First-principles data

| compound | space group | system | method | remark | result |
|---|---|---|---|---|---|
| amorphous InGaZnO4 of low density (5.24 g/cm³) | - | O atom (bonded to 1 In, 1 Ga and 1 Zn; 3.68 Å from the defect) at interstitial H (charge -1; as H on metal; nearest metals In at 1.8 Å, Zn at 2.7 Å, Zn at 2.7 Å, Ga at 2.9 Å and Ga at 3.3 Å) | r²SCAN | not checked against measurements; a learned potential made the glass; usually not the lowest form at this charge; without the cell's charged background, about 0.2 eV higher per unit of positive charge; with the core hole its sign may differ | initial-state oxygen 1s core-electron binding energy minus its mean value in the film without defects 0.26 eV; O 1s binding energy shift in the initial-state approximation, relative to the same atom without the defect 0.00 eV |
| O(2×2)/Ru(0001) surface with hcp-site O at 1/4 ML coverage | - | C atom (bonded to 3 H and Al; one of 2 alike) of intact adsorbed AlHMe2, areal coverage of 0.99 per square nanometer | RPBE ΔSCF on r²SCAN+rVV10 geometries | not checked against measurements; partly dissociated, with a bond stretched by over 18%; at best metastable, as a reacted form is lower | core-level C 1s binding-energy shift (relative to C bonded to 3 H and Al in gaseous AlHMe2, after adding the adsorbate-free surface's work function) -1.90 eV |
| amorphous SiO2 surface with 4.1 OH groups per square nanometer | - | reaction O-H* + SiH2(NHtBu)2 → O-SiH(NHtBu)2* + H2 (first ligand exchange), cell area 1.45 nm² | rev-vdW-DF2//r²SCAN+rVV10 | not checked against measurements; one patch of a glass that a learned potential made | reactant adsorption energy (negative if bound) -1.29 eV; reaction energy with reactants and products at infinite separation -1.89 eV; energy of reaction ΔEr at the most favourable site studied (reactants and products both separated) -2.07 eV; relative energy of the adsorbed product state before desorption (separated reactants = 0) -1.96 eV; volatile by-product desorption energy 0.07 eV |
| MoO2F2 adsorbed on the Mo(321) surface | - | - | optB88-vdW//rev-vdW-DF2 | the same calculation in rev-vdW-DF2 missed its lab check; some starts fell apart, so it may be short-lived | adsorbate binding energy (negative = attractive) -5.16 eV; formation energy relative to Mo(s), HF(g), H2O(g) and H2(g) -5.94 eV |
| Ge4Se3S | P-1 | F interstitial, ordered alloy, under the most favorable growth conditions for the defect, Δμ_F = -3.34 eV relative to the elemental phase | r²SCAN+rVV10 with HSE06 band edges | a lower state may be missing; not checked against measurements | formation energy E_f of the defect with charge +1 for a Fermi level at the top of the valence band 0.18 eV; formation energy E_f of the defect with charge 0 for a Fermi level at the top of the valence band 1.15 eV; formation energy E_f of the defect with charge -1 for a Fermi level at the top of the valence band 1.83 eV; formation energy for EF in the middle of the band gap 0.91 eV |
| p(2×2) asymmetric-dimer reconstruction of clean Si(100) | - | surface Si atom (bonded to 3 Si, and to O of the adsorbate; 0.4 Å below the adsorbate-free surface's top heavy atom) beside reacted Mo(CO)6 (split into C5MoO5 (on Si) and CO (on Si)), areal coverage of 0.85 per square nanometer | HSE06 ΔSCF on r²SCAN+rVV10 geometries | its lab check passed, but had no case like this; other products may be lower | Si 2p3/2 binding energy (referenced to the vacuum level of the adsorbate-free surface, calibrated to one measured line) 105.33 eV; EB(Si 2p3/2) − EB(substrate Si 2p3/2) 1.04 eV |
| OH-terminated amorphous Al2O3 (7.2 OH nm⁻²) | - | H2 adsorbed on a full inhibitor layer of methanesulfonic acid (bound by MeSO3H + OH* → CH3SO3* + H2O; 3.6 per nm²), surface cell area 1.11 nm² | transition-state theory on HSE06-D3(BJ)//r²SCAN+rVV10 | r2SCAN+rVV10 missed its lab check on layers' densities and losses; one patch of a glass that a learned potential made; the reference surface relaxed to a lower form; the slab has a lower form | common logarithm of k_des in s⁻¹ for the molecularly adsorbed species leaving intact at 150 °C 12.8; common logarithm of k_des in s⁻¹ for the molecularly adsorbed species leaving intact at 250 °C 12.8; common logarithm of k_des in s⁻¹ for the molecularly adsorbed species leaving intact at 350 °C 12.8; common logarithm of k_des in s⁻¹ for the molecularly adsorbed species leaving intact at 450 °C 12.8 |
| ferroelectric LiNbO3 | R3c | Ru on Li's site, in the growth that favours it most, with chemical potentials relative to the elements of 0 eV for Ru and -2.89 eV for Li | r²SCAN with HSE06 band edges | not checked against measurements | formation energy E_f of the defect with charge +3 for a Fermi level at the top of the valence band -7.96 eV; formation energy E_f of the defect with charge +2 for a Fermi level at the top of the valence band -5.28 eV; formation energy E_f of the defect with charge +1 for a Fermi level at the top of the valence band -2.35 eV; formation energy E_f of the defect with charge -1 for a Fermi level at the top of the valence band 6.59 eV; formation energy for EF in the middle of the band gap -0.41 eV |
| cubic GaAs | - | W interstitial, q = 0 | r²SCAN | such values missed their lab check; one k-point can split like atoms by about 0.3 eV | As 3d ΔBE (initial state, defective minus perfect crystal, 6-atom average at 2.9 Å from the defect center) 0.00 eV; As 3d ΔBE (initial state, defective minus perfect crystal, 4-atom average at 5.0 Å from the defect center) 0.10 eV |
| amorphous indium gallium zinc oxide with an atomic ratio of In:Ga:Zn = 3:1:1 | - | O atom (bonded to 2 In and 1 Ga at 1.83 to 2.15 Å), pristine structure from quench run 4 | LAK on r²SCAN geometries | such values missed their lab check; a learned potential made the glass | ¹⁷O quadrupole coupling constant (C_Q) 4.47 MHz |
| amorphous Ga-Zn-O with Ga:Zn = 5:1 | - | Ga atom (bonded to 4 O; 2.98 Å from the defect) at an O vacancy (charge 0; the missing O was bonded to 2 Ga and 1 Zn; nearest metals Ga at 1.6 Å, Ga at 1.8 Å, Zn at 2.5 Å, Ga at 3.0 Å and Ga at 3.3 Å) | HSE06 on r²SCAN geometries | such values missed their lab check; a learned potential made the glass; the sign means little, as η is near 1 | ⁷¹Ga NMR quadrupolar coupling parameter C_Q -16.0 MHz |
| gaseous CF3OCH3 | - | name: methyl trifluoromethyl ether | PBE0-D3(BJ)//ωB97X-D3(BJ) | - | vertical IE 12.04 eV; AIE 11.18 eV |
| OH-terminated amorphous HfO2 (6.7 OH nm⁻²) | - | inhibitor layer of 3-hexyne (bound by hexyne + H* → C6H11*), surface cell area 1.19 nm² | r²SCAN+rVV10 | this method missed its lab check on layers' densities and losses; one patch of a glass that a learned potential made; this layer may not form | saturation coverage, until sites run out or further molecules gain over 0.5 eV less than the first 2.5 molecules per nm² |
| a 3-atom Ir cluster on bare Ge(100), with buckled dimers (p(2×2)) | - | lowest form found, including any reaction with the surface | r²SCAN+rVV10 | may include a change of the surface itself; an atom lies within the surface; it reacts with the surface, and a lower structure may well be missing | d_min(Ir-Ir) in the cluster 2.81 Å; minimum distance to surface Ge atoms 2.32 Å; Q_Bader of the cluster -2.33 e; Hirshfeld-partitioned net spin moment on the supported cluster 0.0 μ_B; energy to detach the cluster from the support with its shape held frozen (positive if bound) 16.40 eV |
| 4H-SiC | P63mc | F dopant on a C site, 4H polytype, hexagonal C site, charge state +1, F relaxed off-center | r²SCAN | - | interatomic distance between F and the closest of the silicon atoms neighboring it or its unrelaxed position 1.77 Å; F–Si stretching force constant for the nearest Si among the neighbors of F and of its initial site 4.3 eV/Å²; d(F–Si) for the 2nd closest Si neighboring F or its starting site 1.83 Å; longitudinal force constant between F and the 2nd nearest of the Si atoms neighboring it or its starting site 1.1 eV/Å²; interatomic distance between F and the closest of the carbon atoms neighboring it or its unrelaxed position 2.47 Å; F–C stretching force constant for the nearest C among the neighbors of F and of its initial site 4.8 eV/Å² |
| fluorine interstitial (F_i) in a-In-Ga-Zn-O with In:Ga:Zn = 2:1:1 | - | fluoride site at q = -1, F–In bond lengths 2.11 and 2.30 Å, Fermi level at the CBM, referenced to ½F2 | HSE | a learned potential made the glass; not checked against measurements; one site in one model; includes a lasting rearrangement of the glass | formation energy in charge state -1 -3.00 eV |
| Ga vacancy near the interface of Al2O3 on GaN(0001) | - | d = 4.2 Å from interface 2 into GaN, (000-1) N-face of GaN abutting Al2O3, NN: 4 N | r²SCAN | one site in one model; the defect moves or rebonds away from this site; includes a wider rearrangement of the stack; not converged with the cell's size; the same calculation in HSE06 missed its lab check | (+3/0) charge transition level above the VBM of GaN 0.31 eV |